Relaxed structures from a DFT study of Pt on Al's site in Ga3AlP4 (P-43m)

They can include metastable forms and reference structures, such as a clean host or a free molecule. Learned potentials proposed many of the starting structures, and made any amorphous part.

A periodic cell (Al5Ga18P24Pt, net moment 3 μB), relaxed in HSE06:
48
Lattice="-5.4595 -5.4595 5.4595 -5.4595 5.4595 5.4595 -5.4595 0 -10.9189" pbc="T T T"
P -6.817 -1.352 -9.558
Ga -8.183 0.006 -8.19
P -9.553 -1.358 -6.822
P -6.824 1.376 -6.825
Pt -10.921 -5.454 -5.456
Ga -8.191 -2.723 -5.463
Al -10.918 0.008 -5.457
Al -5.459 0.014 -5.456
Ga -8.194 2.743 -5.455
P -9.564 -4.097 -4.103
P -6.825 -1.355 -4.094
P -9.551 1.372 -4.093
Ga -10.922 -2.724 -2.734
Ga -5.457 -2.719 -2.729
Ga -8.185 0.01 -2.728
Ga -2.725 0.004 -2.727
Ga -10.91 2.741 -2.732
P -6.826 -4.082 -1.367
P -9.551 -1.356 -1.364
P -4.097 -1.352 -1.361
P -12.288 1.375 -1.367
P -6.819 1.375 -1.363
P -9.554 4.108 -1.361
Ga -8.188 -2.72 0
Al -10.92 0.013 -0.003
Al -5.457 0.014 0.007
Ga -8.188 2.738 0
P -9.549 -4.081 1.368
P -12.279 -1.354 1.364
P -6.824 -1.357 1.366
P -9.554 1.375 1.365
P -4.088 1.377 1.371
P -6.822 4.108 1.362
Ga -10.918 -2.719 2.73
Ga -5.452 -2.724 2.734
Ga -13.65 0.003 2.727
Ga -8.19 0.009 2.728
Ga -5.466 2.743 2.733
P -6.811 -4.097 4.103
P -9.551 -1.355 4.095
P -6.824 1.372 4.095
Ga -8.184 -2.724 5.463
Al -10.917 0.013 5.458
Ga -8.182 2.742 5.456
P -6.824 -1.358 6.825
P -9.552 1.376 6.827
Ga -8.193 0.008 8.192
P -9.564 -1.346 9.565

A periodic cell (Al5Ga18P24Pt, charge +2, net moment 1 μB), relaxed in DD-RSH-CAM:
48
Lattice="-5.4595 -5.4595 5.4595 -5.4595 5.4595 5.4595 -5.4595 0 -10.9189" pbc="T T T"
P -6.82 1.372 -6.803
Ga -8.17 -2.727 -5.516
Al -5.46 -0.001 -5.431
Ga -8.163 2.746 -5.416
P -9.598 -4.163 -4.175
P -6.847 -1.378 -4.103
P -9.554 1.376 -4.108
Ga -10.863 2.778 -2.756
Ga -10.956 -2.748 -2.747
Ga -2.751 -0.058 -2.725
Ga -8.187 0.002 -2.731
Ga -5.453 2.721 -2.715
P -6.846 -4.094 -1.389
P -9.551 -1.393 -1.395
P -4.144 -1.355 -1.354
P -14.949 -1.279 -1.375
P -12.253 1.395 -1.402
P -6.82 1.354 -1.354
P -9.557 4.119 -1.347
Ga -8.192 -2.739 -0.002
Al -10.895 0.006 -0.036
Al -5.487 0 0.035
Ga -8.187 2.721 -0.002
P -6.821 4.124 1.346
P -9.538 -4.096 1.385
P -12.236 -1.352 1.35
P -6.83 -1.398 1.397
P -1.428 -1.267 1.376
P -9.555 1.357 1.353
P -4.132 1.393 1.397
Ga -5.425 -2.75 2.747
Ga -13.629 -0.06 2.723
Ga -8.193 0.002 2.729
Ga -10.928 2.718 2.711
Ga -5.516 2.774 2.747
Ga -2.792 0.066 2.79
P -9.539 -1.372 4.1
P -4.116 -1.364 4.113
P -6.825 1.376 4.106
P -6.798 -4.158 4.183
Al -10.92 0.005 5.429
Ga -8.207 2.753 5.414
Ga -8.216 -2.721 5.512
Al -5.461 0.021 5.459
Pt -5.46 5.376 5.452
P -6.805 -1.362 6.804
P -9.557 1.376 6.806
Ga -8.126 0.063 8.124

A periodic cell (Al5Ga18P24Pt, charge +1), relaxed in DD-RSH-CAM:
48
Lattice="-5.4595 -5.4595 5.4595 -5.4595 5.4595 5.4595 -5.4595 0 -10.9189" pbc="T T T"
P -6.825 1.37 -6.808
Ga -8.195 -2.764 -5.504
Ga -8.157 2.781 -5.456
Al -5.463 0 -5.439
P -9.618 -4.214 -4.216
P -6.859 -1.378 -4.118
P -9.561 1.422 -4.12
P -4.081 1.362 -4.073
Ga -10.937 -2.793 -2.782
Ga -5.477 -2.733 -2.752
Ga -13.532 0.045 -2.841
Ga -8.204 0.016 -2.751
Ga -10.906 2.823 -2.768
Ga -2.742 -0.043 -2.708
P -6.843 -4.097 -1.388
P -9.557 -1.399 -1.41
P -4.151 -1.353 -1.359
P -14.873 -1.221 -1.432
P -12.245 1.398 -1.414
P -6.824 1.351 -1.357
P -9.551 4.121 -1.351
Ga -8.192 -2.731 -0.001
Al -10.897 0.005 -0.044
Al -5.486 0.001 0.042
Ga -8.188 2.725 -0.001
P -6.824 -1.403 1.412
P -12.232 -1.35 1.356
P -1.498 -1.205 1.426
P -9.554 1.352 1.356
P -4.141 1.397 1.409
P -6.827 4.126 1.351
Ga -10.905 -2.731 2.749
Ga -13.641 -0.044 2.707
Ga -8.177 0.017 2.749
Ga -5.443 -2.793 2.782
Ga -2.844 0.049 2.835
Ga -5.476 2.819 2.762
P -9.525 -1.374 4.116
P -4.147 -1.376 4.144
P -6.82 1.423 4.12
P -6.773 -4.21 4.219
Al -10.916 0.005 5.439
Pt -5.456 5.239 5.448
Ga -8.19 -2.761 5.5
Al -5.46 0.04 5.458
Ga -8.216 2.788 5.456
P -6.771 -1.378 6.77
P -9.551 1.372 6.811

A periodic cell (Al5Ga18P24Pt, net moment 1 μB), relaxed in DD-RSH-CAM with forces of up to 0.18 eV/Å left:
48
Lattice="-5.4595 -5.4595 5.4595 -5.4595 5.4595 5.4595 -5.4595 0 -10.9189" pbc="T T T"
P -6.849 1.39 -6.8
Ga -8.22 -2.799 -5.458
Al -5.486 0.009 -5.455
Ga -8.195 2.824 -5.475
P -12.214 -1.405 -4.161
P -9.589 -4.244 -4.134
P -6.86 -1.375 -4.115
P -9.568 1.436 -4.114
Ga -13.518 0.033 -2.851
Ga -10.908 -2.803 -2.767
Ga -8.208 0.027 -2.755
Ga -2.754 -0.01 -2.751
Ga -10.931 2.832 -2.755
Ga -5.471 -2.717 -2.738
P -14.894 -1.195 -1.465
P -6.812 -4.084 -1.352
P -9.561 -1.376 -1.397
P -4.124 -1.34 -1.365
P -12.25 1.394 -1.395
P -6.822 1.361 -1.363
P -9.554 4.122 -1.342
Ga -8.189 -2.711 0.001
Al -10.903 0.013 -0.023
Al -5.473 0.009 0.027
Ga -8.187 2.732 0
P -6.821 4.124 1.345
P -9.568 -4.085 1.354
P -6.814 -1.379 1.401
P -12.251 -1.338 1.367
P -9.551 1.363 1.367
P -4.128 1.393 1.396
P -1.476 -1.183 1.463
Ga -10.906 -2.716 2.739
Ga -5.467 -2.805 2.771
Ga -13.623 -0.011 2.752
Ga -8.169 0.024 2.757
Ga -5.445 2.828 2.752
Ga -2.856 0.037 2.851
P -6.793 -4.243 4.141
P -9.522 -1.372 4.119
P -6.81 1.436 4.114
P -4.161 -1.403 4.161
Ga -8.159 -2.797 5.457
Al -10.892 0.015 5.458
Al -5.459 0.041 5.46
Ga -8.175 2.827 5.477
Pt -5.454 5.262 5.455
P -9.523 1.392 6.806

A periodic cell (Al5Ga18P24Pt, charge -1), relaxed in DD-RSH-CAM with forces of up to 0.11 eV/Å left:
48
Lattice="-5.4595 -5.4595 5.4595 -5.4595 5.4595 5.4595 -5.4595 0 -10.9189" pbc="T T T"
P -6.871 -1.154 -9.491
P -9.612 -1.439 -6.753
P -6.875 1.394 -6.808
Pt -10.915 -5.447 -5.451
Al -10.907 0.02 -5.453
Al -5.509 0.011 -5.484
Ga -8.219 2.853 -5.492
Ga -8.222 -2.837 -5.417
P -12.203 -1.435 -4.155
P -6.85 -1.371 -4.112
P -9.568 1.442 -4.112
P -9.493 -4.286 -4.026
Ga -10.874 -2.833 -2.76
Ga -13.526 -0.012 -2.816
Ga -8.209 0.031 -2.759
Ga -2.808 -0.001 -2.822
Ga -10.948 2.845 -2.758
Ga -5.464 -2.71 -2.722
P -9.561 -1.362 -1.387
P -4.114 -1.333 -1.365
P -14.953 -1.153 -1.41
P -12.245 1.387 -1.39
P -6.817 1.362 -1.368
P -6.754 -4.07 -1.287
P -9.546 4.111 -1.331
Ga -8.185 -2.693 0.007
Al -10.904 0.017 -0.01
Al -5.467 0.013 0.027
Ga -8.179 2.726 0.008
P -9.611 -4.071 1.306
P -6.812 4.114 1.346
P -6.808 -1.366 1.406
P -12.255 -1.336 1.377
P -9.547 1.365 1.38
P -4.124 1.385 1.4
Ga -10.901 -2.707 2.737
Ga -5.488 -2.833 2.773
Ga -13.553 -0.001 2.837
Ga -8.156 0.034 2.774
Ga -2.838 -0.007 2.828
Ga -5.414 2.845 2.772
P -6.874 -4.28 4.042
P -9.511 -1.371 4.127
P -6.791 1.44 4.129
Ga -8.142 -2.833 5.432
Al -10.851 0.013 5.498
Ga -8.143 2.856 5.5
P -9.483 1.398 6.823

A periodic cell (Al5Ga18P24Pt, charge -2, net moment 1 μB), relaxed in DD-RSH-CAM:
48
Lattice="-5.4595 -5.4595 5.4595 -5.4595 5.4595 5.4595 -5.4595 0 -10.9189" pbc="T T T"
P -6.827 -1.252 -9.533
P -9.592 -1.401 -6.774
P -6.839 1.365 -6.832
Pt -10.908 -5.453 -5.455
Al -10.912 0.009 -5.452
Al -5.477 0.015 -5.485
Ga -8.206 2.795 -5.515
Ga -8.223 -2.792 -5.405
P -9.533 -4.192 -4.061
P -12.231 -1.401 -4.132
P -6.823 -1.346 -4.105
P -9.564 1.418 -4.106
Ga -10.867 -2.787 -2.756
Ga -2.747 0.04 -2.763
Ga -5.46 -2.697 -2.71
Ga -13.593 -0.046 -2.749
Ga -8.2 0.033 -2.749
Ga -10.974 2.791 -2.746
P -14.991 -1.258 -1.375
P -9.56 -1.335 -1.363
P -4.081 -1.342 -1.36
P -12.271 1.363 -1.352
P -6.812 1.378 -1.366
P -9.551 4.104 -1.354
P -6.782 -4.072 -1.305
Ga -8.182 -2.683 0.008
Al -10.918 0.016 0.014
Al -5.447 0.014 0.002
Ga -8.182 2.744 0.007
P -9.585 -4.072 1.321
P -12.281 -1.342 1.374
P -6.803 -1.336 1.381
P -9.553 1.379 1.384
P -4.093 1.362 1.365
P -6.813 4.103 1.37
Ga -10.906 -2.698 2.725
Ga -5.494 -2.79 2.771
Ga -13.615 0.039 2.777
Ga -8.165 0.032 2.764
Ga -2.769 -0.045 2.762
Ga -5.388 2.789 2.758
P -6.833 -4.192 4.08
P -9.545 -1.344 4.12
P -6.8 1.418 4.121
Ga -8.143 -2.789 5.417
Al -10.89 0.017 5.501
Ga -8.154 2.798 5.528
P -9.522 1.366 6.845

A periodic cell (Al5Ga18P24Pt, charge -3), relaxed in DD-RSH-CAM:
48
Lattice="-5.4595 -5.4595 5.4595 -5.4595 5.4595 5.4595 -5.4595 0 -10.9189" pbc="T T T"
P -6.803 1.341 -6.852
P -9.564 -1.367 -6.798
P -9.587 4.127 -6.781
Pt -10.91 -5.452 -5.454
Al -10.912 -0.008 -5.452
Al -5.445 0.023 -5.483
Ga -8.203 2.744 -5.539
Ga -8.225 -2.75 -5.393
P -9.58 -4.122 -4.113
P -12.257 -1.367 -4.107
P -6.796 -1.32 -4.094
P -9.561 1.391 -4.101
P -12.233 4.128 -4.125
Ga -10.861 -2.75 -2.76
Ga -5.452 -2.688 -2.7
Ga -13.667 -0.079 -2.683
Ga -8.193 0.034 -2.736
Ga -2.685 0.071 -2.701
Ga -10.999 2.741 -2.738
P -6.805 1.388 -1.362
P -9.556 4.1 -1.374
P -6.807 -4.074 -1.325
P -9.563 -1.314 -1.341
P -4.059 -1.349 -1.348
P -12.304 1.344 -1.324
Ga -8.182 -2.677 0.009
Al -10.937 0.018 0.028
Al -5.429 0.019 -0.012
Ga -8.184 2.761 0.006
P -9.558 -4.074 1.343
P -4.059 1.345 1.339
P -12.305 -1.35 1.364
P -6.802 -1.312 1.357
P -9.561 1.389 1.378
P -6.809 4.098 1.387
Ga -10.914 -2.69 2.717
Ga -2.696 -0.08 2.696
Ga -13.675 0.072 2.713
Ga -5.501 -2.749 2.773
Ga -8.172 0.034 2.751
Ga -5.365 2.741 2.752
P -6.78 -4.123 4.125
P -9.568 -1.322 4.11
P -6.803 1.391 4.116
Ga -8.137 -2.75 5.405
Al -10.92 0.022 5.499
Ga -8.16 2.745 5.553
P -9.56 1.341 6.866

A periodic cell (Al5Ga18P24Pt, net moment 1 μB), relaxed in DD-RSH-CAM with forces of up to 0.10 eV/Å left:
48
Lattice="-5.4595 -5.4595 5.4595 -5.4595 5.4595 5.4595 -5.4595 0 -10.9189" pbc="T T T"
P -9.572 -1.415 -6.794
P -6.873 1.391 -6.817
Al -10.911 -0.004 -5.452
Al -5.508 0.005 -5.487
Ga -8.21 2.816 -5.454
Pt -10.918 -5.251 -5.448
Ga -8.186 -2.795 -5.447
P -4.152 1.379 -4.158
P -12.25 -1.413 -4.113
P -6.838 -1.374 -4.105
P -9.558 1.397 -4.114
P -9.437 -4.238 -3.996
Ga -2.838 -0.029 -2.835
Ga -10.898 2.818 -2.774
Ga -10.891 -2.802 -2.747
Ga -5.462 -2.726 -2.724
Ga -13.586 0.003 -2.744
Ga -8.194 0.014 -2.747
P -9.551 -1.371 -1.386
P -4.124 -1.344 -1.359
P -12.233 1.393 -1.396
P -6.817 1.357 -1.363
P -15.037 -1.2 -1.311
P -9.544 4.109 -1.335
Ga -8.184 -2.712 0.005
Al -10.894 0.012 -0.015
Al -5.473 0.01 0.03
Ga -8.182 2.716 0.007
P -1.334 -1.204 1.327
P -6.818 4.11 1.349
P -6.816 -1.374 1.401
P -12.24 -1.345 1.373
P -9.547 1.357 1.378
P -4.134 1.393 1.406
Ga -10.902 -2.727 2.737
Ga -5.472 -2.802 2.76
Ga -13.525 -0.03 2.847
Ga -8.171 0.014 2.761
Ga -2.778 0.007 2.756
Ga -5.463 2.818 2.786
P -6.933 -4.237 4.013
P -9.528 -1.372 4.119
P -6.804 1.395 4.128
P -12.213 1.38 4.171
Ga -8.18 -2.793 5.457
Al -10.857 0.008 5.499
Ga -8.154 2.815 5.463
P -9.489 1.391 6.834

A periodic cell (Al5Ga18P24Pt, charge +3), relaxed in DD-RSH-CAM:
48
Lattice="-5.4595 -5.4595 5.4595 -5.4595 5.4595 5.4595 -5.4595 0 -10.9189" pbc="T T T"
Ga -8.207 0.075 -8.162
P -6.828 1.383 -6.799
Ga -8.154 -2.696 -5.524
Al -5.466 0 -5.429
Ga -8.182 2.735 -5.382
P -9.59 -4.13 -4.136
P -6.836 -1.377 -4.091
P -9.55 1.345 -4.097
Ga -2.762 -0.066 -2.753
Ga -10.975 -2.702 -2.706
Ga -8.171 -0.008 -2.716
Ga -10.831 2.732 -2.724
Ga -5.458 2.712 -2.718
P -6.833 -4.094 -1.384
P -9.537 -1.384 -1.375
P -4.135 -1.351 -1.358
P -12.268 1.382 -1.383
P -6.82 1.359 -1.355
P -15.051 -1.307 -1.321
P -9.561 4.119 -1.341
Ga -8.189 -2.753 -0.004
Al -10.896 0 -0.024
Al -5.484 0.003 0.022
Pt -0.011 0.008 0.011
Ga -8.19 2.716 -0.003
P -1.35 -1.326 1.335
P -6.819 4.12 1.339
P -9.546 -4.093 1.377
P -12.246 -1.352 1.355
P -6.839 -1.385 1.371
P -9.555 1.359 1.352
P -4.114 1.385 1.385
Ga -5.404 -2.7 2.699
Ga -13.615 -0.068 2.749
Ga -8.206 -0.01 2.711
Ga -10.92 2.712 2.713
Ga -5.55 2.735 2.721
P -6.786 -4.131 4.131
P -9.541 -1.38 4.085
P -4.092 -1.354 4.089
P -6.83 1.345 4.095
Al -10.913 -0.004 5.423
Ga -8.201 2.731 5.379
Ga -8.219 -2.701 5.519
Al -5.461 0.01 5.459
P -6.831 -1.349 6.831
P -9.558 1.378 6.8
Ga -8.172 0.078 8.158

A periodic cell (Al5Ga18P24Pt, charge +1, net moment 2 μB), relaxed in DD-RSH-CAM:
48
Lattice="-5.4595 -5.4595 5.4595 -5.4595 5.4595 5.4595 -5.4595 0 -10.9189" pbc="T T T"
P -6.85 1.386 -6.8
Ga -8.196 -2.769 -5.478
Al -5.489 -0.001 -5.453
Ga -8.204 2.784 -5.437
P -9.546 -4.197 -4.074
P -6.854 -1.38 -4.105
P -9.565 1.384 -4.111
P -4.117 1.369 -4.114
Ga -2.785 -0.042 -2.78
Ga -10.934 -2.764 -2.737
Ga -8.199 0.006 -2.74
Ga -5.454 2.727 -2.722
Ga -10.885 2.783 -2.747
P -9.559 -1.38 -1.385
P -4.131 -1.352 -1.362
P -12.26 1.386 -1.395
P -6.822 1.352 -1.365
P -9.556 4.113 -1.338
Ga -8.192 -2.729 -0.002
Al -10.904 0.009 -0.022
Al -5.479 0.003 0.021
Pt -0.002 0.002 0
Ga -8.188 2.715 -0.002
P -6.822 4.116 1.336
P -12.249 -1.351 1.358
P -6.823 -1.386 1.386
P -1.385 -1.25 1.385
P -9.554 1.355 1.364
P -4.124 1.383 1.388
Ga -5.445 -2.768 2.738
Ga -8.181 0.006 2.738
Ga -10.928 2.725 2.718
Ga -5.492 2.781 2.739
Ga -13.594 -0.043 2.777
Ga -2.789 0.041 2.785
P -6.845 -4.196 4.082
P -9.53 -1.376 4.102
P -4.118 -1.391 4.118
P -12.266 1.37 4.112
P -6.813 1.385 4.108
Ga -8.171 2.788 5.431
Ga -8.187 -2.764 5.473
Al -10.891 0.003 5.451
Al -5.461 0.007 5.459
P -6.802 -1.389 6.799
P -9.527 1.389 6.802
Ga -8.132 0.037 8.13
P -9.537 -1.258 9.534

A periodic cell (Al5Ga18P24Pt, charge -1, net moment 2 μB), relaxed in DD-RSH-CAM:
48
Lattice="-5.4595 -5.4595 5.4595 -5.4595 5.4595 5.4595 -5.4595 0 -10.9189" pbc="T T T"
P -6.812 1.356 -6.826
Al -5.453 0.003 -5.466
Ga -8.183 2.761 -5.503
Ga -8.215 -2.762 -5.448
P -9.609 -4.162 -4.166
P -6.833 -1.352 -4.112
P -9.565 1.411 -4.11
Ga -10.9 -2.77 -2.773
Ga -13.588 -0.005 -2.788
Ga -5.47 -2.715 -2.732
Ga -8.206 0.021 -2.748
Ga -2.711 0.022 -2.7
Ga -10.96 2.778 -2.748
P -6.831 -4.092 -1.366
P -9.567 -1.36 -1.377
P -4.102 -1.358 -1.363
P -14.927 -1.302 -1.43
P -12.274 1.365 -1.366
P -6.823 1.367 -1.366
P -9.552 4.105 -1.372
Ga -8.191 -2.71 -0.001
Al -10.921 0.005 -0.004
Al -5.461 0.002 0.002
Ga -8.19 2.741 -0.001
P -9.552 -4.093 1.364
P -12.278 -1.357 1.36
P -6.814 -1.361 1.377
P -1.446 -1.291 1.422
P -9.557 1.367 1.366
P -4.107 1.363 1.362
P -6.827 4.106 1.372
Ga -10.912 -2.714 2.73
Ga -13.67 0.021 2.698
Ga -8.176 0.02 2.748
Ga -5.42 2.774 2.743
Ga -5.48 -2.772 2.773
Ga -2.791 -0.005 2.784
P -9.552 -1.35 4.111
P -4.137 -1.376 4.138
P -6.816 1.411 4.108
P -6.776 -4.161 4.167
Ga -8.168 -2.76 5.444
Al -10.93 0.006 5.466
Al -5.461 0.025 5.458
Ga -8.194 2.765 5.501
Pt -5.456 5.289 5.452
P -6.782 -1.376 6.778
P -9.567 1.359 6.825

A periodic cell (Al5Ga18P24Pt, net moment 3 μB), relaxed in DD-RSH-CAM:
48
Lattice="-5.4595 -5.4595 5.4595 -5.4595 5.4595 5.4595 -5.4595 0 -10.9189" pbc="T T T"
P -6.812 -1.347 -9.564
Ga -8.184 0.006 -8.191
P -9.56 -1.352 -6.816
P -6.818 1.371 -6.82
Pt -10.921 -5.452 -5.455
Ga -8.191 -2.724 -5.464
Al -10.919 0.009 -5.457
Al -5.459 0.015 -5.456
Ga -8.194 2.743 -5.456
P -9.569 -4.102 -4.108
P -6.819 -1.35 -4.1
P -9.557 1.367 -4.098
Ga -10.922 -2.724 -2.734
Ga -5.457 -2.718 -2.729
Ga -8.185 0.009 -2.728
Ga -2.725 0.003 -2.727
Ga -10.91 2.741 -2.732
P -6.82 -4.088 -1.362
P -9.557 -1.35 -1.358
P -4.103 -1.346 -1.354
P -12.282 1.37 -1.362
P -6.814 1.37 -1.358
P -9.56 4.114 -1.354
P -15.029 -1.34 -1.347
Ga -8.188 -2.721 -0.001
Al -10.92 0.014 -0.002
Al -5.457 0.015 0.007
Ga -8.188 2.737 -0.001
P -9.555 -4.087 1.363
P -6.818 -1.352 1.36
P -12.273 -1.348 1.357
P -9.56 1.37 1.36
P -4.094 1.371 1.366
P -6.817 4.113 1.355
Ga -10.918 -2.718 2.729
Ga -5.452 -2.724 2.733
Ga -13.65 0.002 2.727
Ga -8.19 0.009 2.728
Ga -5.466 2.743 2.733
P -6.806 -4.102 4.108
P -9.557 -1.349 4.101
P -6.818 1.367 4.1
Ga -8.184 -2.725 5.462
Al -10.918 0.014 5.459
Ga -8.182 2.741 5.455
P -6.818 -1.353 6.819
P -9.558 1.37 6.822
Ga -8.193 0.007 8.192
